According to rev-vdW-DF2, the reaction Al(N(CH3)2)3* → Al(N(CH3)2)2* + N(CH3)2* on Al-terminated θ-CuAl2(001) precovered with 3.8 N(CH3)2 per nm² (slab cell with a surface area of 1.83 nm²) (remark: the surface itself rearranges; the layer rearranges into a higher form than its reference, and a lower one may exist) has an Al-N bond length in the transition state (breaking bond) of 3.10 Å, an abs(ν_imag) at the TS, rigid slab of 80 cm^-1 and a ΔE_ZPE‡ for the forward reaction of -0.03 eV.
At the rev-vdW-DF2 level, ligand release Al(N(CH3)2)(CH3)* → Al(CH3)* + N(CH3)2* on the Al-terminated D023 ZrAl3(110) slab shows an Al-N bond length in the transition state (breaking bond) of 3.08 Å, an abs(ν_imag) at the TS, rigid slab of 115 cm^-1, a Bader charge on the adsorbate in the transition state (net) of -0.81 e and a ΔE_ZPE‡ for the forward reaction of -0.04 eV.
At the rev-vdW-DF2 level, the reaction Al(N(CH3)2)2F* → Al(N(CH3)2)F* + N(CH3)2* on Al/Ru-terminated RuAl(110) shows an Al-N bond length in the transition state (breaking bond) of 2.43 Å, an abs(ν_imag) at the TS, rigid slab of 67 cm^-1, a Bader charge on the adsorbate in the transition state (net) of 0.00 e and a ΔE_ZPE‡ for the forward reaction of -0.05 eV.